Simulation summary

At the DFT (LDA) level, Zn2AlGa3O8 (zinc aluminum gallium oxide) [R-3m] (remark: doubtful: it includes the strain energy of another functional's geometry) shows a ΔE_mix vs. Fd-3m ZnGa2O4 and Fd-3m ZnAl2O4 of 5.516 meV per atom.
According to WC, ZnAlGaO4 [Imma] has a ΔE_mix vs. Fd-3m ZnGa2O4 and Fd-3m ZnAl2O4 of 7.449 meV per atom.